With HSE06 hybrid DFT, we obtain for K3BiAs6Se12 [P-3, #147] a theoretical energy gap of 2.08 eV. Calculations on TaSe2S [Cmcm, #63] with HSE06 hybrid DFT yield a theoretical energy gap of 0.00 eV. Calculations on BaTiTeO6 [P-31c] with r2SCAN meta-GGA yield a theoretical energy gap of 3.05 eV. With HSE06 hybrid DFT, we obtain for V3AsTe3 [P63/m] a theoretical energy gap of 0.16 eV. With HSE06 hybrid DFT, we obtain for Ce5AcN6 (cerium actinium nitride) [C2/m, #12] a theoretical energy gap of 0.00 eV. Calculations on Ac2SnAt2 [R-3m, #166] with HSE06 hybrid DFT yield a theoretical energy gap of 0.71 eV. With HSE06 hybrid DFT, we obtain for Ca2PdAuN (calcium palladium gold nitride) [P4/mmm, #123] a theoretical energy gap of 0.00 eV. Calculations on Li2MnSiSe4 [Pmn21, #31] with r2SCAN meta-GGA yield a theoretical energy gap of 2.45 eV. Calculations on Nb2Rh2SnGe (niobium rhodium tin germanide) [Pm, #6] with r2SCAN meta-GGA yield a theoretical energy gap of 0.81 eV. With HSE06 hybrid DFT, we obtain for copper magnesium tin selenide (Cu2MgSnSe4) [I-4, #82] a theoretical energy gap of 0.97 eV. Calculations on Tl3Mn2SnBr9 (thallium manganese tin bromide) [P-3m1, #164] with HSE06 hybrid DFT yield a theoretical energy gap of 3.09 eV. With HSE06 hybrid DFT, we obtain for Ag2V3TeS6 [Amm2, #38] a theoretical energy gap of 0.34 eV.